First-principles data

rhombohedral Bi2Te3 (R-3m), interstitial F, with the pure elements as reservoirs
functional: DFT-HSE06
remark: a lower state may be missing; not checked against measurements
formation energy (E_F = E_g/2): -1.91 eV
defect charge state q (E_F at midgap): -1 e
formation energy in the +1 charge state with the Fermi level at the valence band maximum: -2.06 eV
formation energy in the -1 charge state with the Fermi level at the valence band maximum: -1.50 eV

gaseous SeHMe, name: hydrido(methyl)selenium
functional: r²SCAN-D4//ωB97X-D3(BJ)
remark: not checked against measurements
adiabatic ionization energy: 8.84 eV

Ru2Al3 (I4/mmm), F migration by the interstitial mechanism, at the highest saddle for diffusion in three dimensions, F next to 2 Al and 2 Ru
functional: DFT-r2SCAN
d_min(F-Al): 1.78 Å
d_min(F-Ru): 2.03 Å
F offset from the nearest ideal Al position: 1.42 Å
jump length of F: 2.90 Å

MoCl* → Mo* + Cl* on Si-terminated tetragonal MoSi2(112)
functional: optB88-vdW//rev-vdW-DF2
remark: the same calculation in rev-vdW-DF2 missed its lab check
barrier height from the adsorbed reactant to the transition state: 1.07 eV

hydroxylated m-HfO2(-111) with 2.3 terminal and 2.3 bridging OH groups per nm², band of the Hf-O stretch of OH bonded to Hf (mixed with the torsion of OH bonded to Hf; one mode per cell) at the reacting site before the step O-H* + SiMe3Cl → O-SiMe3* + HCl, 1.3 nm² cell
functional: r²SCAN+rVV10
remark: such values missed their lab check in r2SCAN+rVV10
vibrational frequency in the harmonic approximation: 536 cm⁻¹

YAl3N4 (Cm), substitutional Ta on the Al site, an ordered alloy, on the 2a site with 4 N neighbours at a mean 1.95 Å
functional: DD-RSH-CAM
remark: spin-orbit coupling matters here, and is left out; less sure for a partly filled d or f shell; a charge may not be stable
E(-1/0) - E_VBM: 4.19 eV
E_CBM - E(-1/0): 0.08 eV

the reaction Al(CH3)2Cl2* + Ir(CO)3* → Ir(CH3)(CO)3* + Al(CH3)Cl2* on Al/Ir-terminated IrAl(110)
functional: r²SCAN+rVV10//rev-vdW-DF2
remark: the same calculation in rev-vdW-DF2 missed its lab check; further bonds break past the saddle
activation barrier with respect to the separately adsorbed reactants: 1.40 eV

Mo(110) (clean surface), C atom (in C4F4; bonded to F and 2 C, and to Mo of the surface) of reacted hexafluorobutadiene (split into C4F4 (on Mo) and 2 × F (on Mo)), coverage 0.89 per nm²
functional: r²SCAN+rVV10
remark: other products may be lower
d(C–F): 1.34 Å
minimum C–C bond length: 1.41 Å
longest C-C bond distance: 1.43 Å
C–Mo bond length to the surface: 2.36 Å
height relative to the topmost heavy atom of the surface before adsorption: 2.3 Å

dissociative attachment process e + CHBr3 → H + CBr3⁻ in the gas phase
functional: B2GP-PLYP-D3(BJ)//ωB97X-D3(BJ)
remark: not checked against measurements
thermochemical threshold E_th(0 K): 1.63 eV

slab model of the monoclinic Hf0.5Zr0.5O2 (010) surface (P21/c, free-standing, 6 cation layers), Hf and Zr in alternate planes, with 1 NH3 taken up on each face per 27 Å² cell
functional: HSE06 on r²SCAN+rVV10 geometries
remark: this method missed its lab check; sensitive to the arrangement of H; the k-mesh can miss a band edge
ionization energy from the bulk VBM at the surface with the higher vacuum level: 7.38 eV
bulk-referenced ionization potential on the side with the lower vacuum level: 7.33 eV

a regular Zn-O bond near the interface of amorphous HfO2 on amorphous InGaZn4O7, 0.2 Å into the amorphous HfO2 from interface 1, total charge 0, reaction: among the atoms of Zn-O + H2O, a step that breaks O-Hf and O-H and forms Ga-O, Zn-O, Zn-O, O-Hf and O-H
functional: RPBE
remark: one path at one site in one model; a more direct path may be much lower; the products have a lower arrangement; not checked against measurements
E_TS − E_FS: 0.12 eV

unsupported c-ZrO2(111) film (P-43m, 5 cation layers), in-plane lattice relaxed, with areas as cut, bare, held to its symmetry
functional: LDA on r²SCAN+rVV10 geometries
remark: not checked against measurements
parent-crystal ΔE vs. bulk monoclinic (P21/c): 65.1 meV per cation

single-layer SnS2 stacked on polar single-layer Ga2Se3 with the α-In2Se3 structure, 1×1 on 1×1 cells, the polar layer strained to fit, the polar layer's dipole away from SnS2, which lies on its sixfold side
functional: rev-vdW-DF2
remark: not checked against measurements
E_b: 17.80 meV/Å^2
vertical separation between the closest atomic planes of neighboring layers: 3.020 Å

SiGe (F-43m) with C on 0.926% of the Si sites (2.2×10²⁰ cm⁻³), ordered alloy, periodic array of neutral dopants, at the undoped r2SCAN lattice, no spin-orbit coupling
functional: TASK on r²SCAN geometries
remark: the same calculation in HSE06 missed its lab check
calculated doping-induced band gap change between the host-like band edges: 0.002 eV

the reaction Ti(CH3C(CH2)CH3)I3* → TiI3* + CH3C(CH2)CH3* on Al-terminated γ-TiAl(110)
functional: harmonic transition-state theory on optB88-vdW//rev-vdW-DF2
remark: the same calculation in rev-vdW-DF2 missed its lab check on barriers; only an estimate, as no saddle converged
log10 of the rate constant of the forward reaction in s⁻¹ at 200 °C: 11.6
log10 of the rate constant of the forward reaction in s⁻¹ at 300 °C: 12.1
log10 of the rate constant of the forward reaction in s⁻¹ at 400 °C: 12.5
300 °C reverse rate constant per site at unit coverages, log10(k/s⁻¹): 7.6

amorphous Al2O3 with 7.2 OH per nm², surface O atom (bonded to H and 2 Al; accepting an H bond from O, donating an H bond to Cl; 2.5 Å below the adsorbate-free surface's top heavy atom) beside intact adsorbed TaCl5, coverage 0.90 per nm²
functional: r²SCAN ΔSCF on r²SCAN+rVV10 geometries
remark: its lab check passed, but had no case like this; one small patch, and a learned potential made the glass; the surface is metastable, as it has a lower form; a bond of the surface opens
BE(O 1s) relative to E_vac of the surface prior to adsorption (single-line experimental calibration): 538.01 eV
binding energy offset of the oxygen 1s photoemission peak from the substrate's own peak: 1.98 eV
initial-state component of the O 1s binding energy shift with respect to the substrate line: 1.71 eV
ΔBE_final(O 1s) vs. substrate peak: 0.27 eV

amorphous indium zinc oxide with an atomic In:Zn ratio of 1:2, In atom (neighbours O at 2.04, 2.08, 2.19, 2.19 and 2.24 Å; nearest metal Zn at 3.03 Å; 2.77 Å from the defect) at interstitial H (charge +1; as a hydroxyl; nearest metals Zn at 2.5 Å, In at 2.5 Å, In at 2.7 Å, In at 2.7 Å and In at 2.8 Å)
functional: LAK ΔSCF on r²SCAN geometries
remark: not checked against measurements; a learned potential made the glass; without the cell's charged background, about 0.2 eV higher per unit of positive charge
In 3d core-level binding energy shift relative to the In average in the defect-free film: 0.00 eV

Si-terminated PtSi(011) slab (axes b < a < c) carrying adsorbed SiClI
functional: rev-vdW-DF2
d_min(Si_ads-Si_surf): 2.45 Å
shortest Si–Pt bond length between adsorbate and surface: 2.48 Å
d_Cl–Si of the adsorbed species: 2.10 Å
d_Si–I of the adsorbed species: 2.54 Å

reaction Ir(EtCp)(chd)* → Ir(cyclo[C(CHCH3)CHCHCHCH])(chd)* + H* on Ir(111) precovered with 1.2 (EtCp) per nm², 1.61 nm² cell, chd: 1,3-cyclohexadiene
functional: harmonic transition-state theory on r²SCAN+rVV10//rev-vdW-DF2
remark: the same calculation in rev-vdW-DF2 missed its lab check on clean surfaces' barriers; may be too fast, as any rise to the separated fragments isn't counted
log10 of the rate constant of the forward reaction in s⁻¹ at 200 °C: 5.8
log10 of the rate constant of the forward reaction in s⁻¹ at 300 °C: 7.1
log10 of the rate constant of the forward reaction in s⁻¹ at 400 °C: 8.0

the gas-phase dissociative electron attachment e⁻ + PHEt → PH⁻ + C2H5
functional: r²SCAN-D4//ωB97X-D3(BJ)
remark: not checked against measurements
thermochemical threshold E_th(0 K): 1.60 eV

gaseous SiHClBr2⁺, doublet, cation of: dibromochlorosilane
functional: ωB97X-D3(BJ)
energy of zero-point vibrations: 0.353 eV
ω_min (harmonic): 121 cm⁻¹
highest normal-mode frequency (harmonic): 2377 cm⁻¹

clean NiO(100) surface, etch step CH3Cl(g) → CH3 (on 1 Ni) + Cl (on 1 Ni) (CH3Cl breaking its C-Cl bond), 1.38 nm² cell
functional: HSE06-D3(BJ)//r²SCAN+rVV10
remark: not checked against measurements; a structure isn't fully relaxed; its electronic state is in doubt; no Hubbard U
energy barrier from the adsorbed state: 2.66 eV
saddle-point energy relative to the separated reactants: 2.14 eV
E_b,rev: 0.94 eV
maximum energy climb along the reaction path, from any state to a later one: 2.66 eV

gas-phase dissociative ionization e⁻ + Ga(MeCp)Me2 → GaMe2 + MeCp⁺ + 2 e⁻
functional: ωB97M-V//ωB97X-D3(BJ)
remark: not checked against measurements; a ground state's spin is unsure
thermochemical threshold E_th(0 K): 10.86 eV

amorphous indium gallium oxide with an atomic In:Ga ratio of 3:1, In atom (bonded to 5 O and 1 H; to 6 O without the defect; 1.94 Å from the defect) at an O vacancy holding one H (charge -1; as H on metal; the missing O was bonded to 1 In and 2 Ga; nearest metals Ga at 1.8 Å, In at 2.0 Å, Ga at 2.7 Å, Ga at 3.0 Å and Ga at 3.5 Å)
functional: HSE06 on r²SCAN geometries
remark: such values missed their lab check, which had only other elements; a learned potential made the glass; it may ionize in a larger cell; metals trap two of the electrons, and in HSE06 such forms are almost never as stable as charge +1
¹¹⁵In quadrupole coupling C_Q (eQV_zz/h): -126 MHz